Computed values

Within PBEsol, Mg incorporated on the Be sublattice (Mg_Be) in wurtzite beryllium oxide [P6_3mc] (neutral) is found to have a Mg–O interatomic distance (3 closest O neighbours) of 1.85 Å, a radial force constant kr between Mg and each of its 3 nearest O neighbours of 13.3 eV/Å², a d(Mg–O) for the 4th nearest O atom of 1.88 Å and a bond-stretching force constant k between Mg and its 4th closest O atom of 11.2 eV/Å².